First-principles data

Rb<sub>2</sub>AuH<sub>5</sub> (I4mm) was studied in PBEsol+D3, where its calculated minimum direct band gap equals 1.615 eV.